Calculated properties

r2SCAN+rVV10 with HSE06 band edges run on InAl2Sb3 in Cc, Sn on In's site finished: emission linewidth at room temperature for hole capture by the 0 charge state = 0.20 eV
r2SCAN+rVV10 with HSE06 band edges run on P-phase Cu2MoS4, Tm on Cu's site (remark: further charges may be stable) finished: emission linewidth at room temperature for electron capture by the +2 charge state = 0.20 eV